1. Ag₁₆Hg₇TiSn₈Se₈S₂₄ (space group Cm, No. 8): r²SCAN+rVV10 atomic volume 25.0 Å^3/atom